First-principles data

r2SCAN on r2SCAN+rVV10 geometries run on bare Rh(111) surface, surface Rh atom (bonded to 9 Rh, and to N of the adsorbate; 0.1 Å above the adsorbate-free surface's top heavy atom; one of 3 alike) beside the adsorbed product of the step N2H4 → NHNH2* + H* (N2H4 dissociates at a bond to H), areal coverage of 1.01 per square nanometer (remark: the product may have lower forms) finished: Rh Bader charge (ground state) = 0.11 e, Bader charge on Rh in the core-hole state, including the charge of the hole = -0.01 e